{"formula": "amorphous form of InGaZnO4", "case": "O atom (bonded to 1 In and 3 Ga; 2.56 Å from the defect) at interstitial H (charge -1; as H on metal; nearest metals In at 1.8 Å, In at 1.8 Å, Ga at 2.7 Å, Ga at 3.1 Å and In at 3.2 Å)", "xc": "LAK on r2SCAN geometries", "remark": "such values missed their lab check; a learned potential made the glass; usually not the lowest form at this charge", "quadrupole coupling C_Q of ¹⁷O [MHz]": 1.82}